Calculated properties

When F on O's site in beta-Ga2O3 (C2/m) is calculated with a hydrogen-like model (on r²SCAN's band mass) (remark: a hydrogen-like estimate), the HSE06 depth of the defect's deepest level from the nearer band edge is 0.03 eV and the dopant donor level below the CBM (HSE06) is 0.03 eV.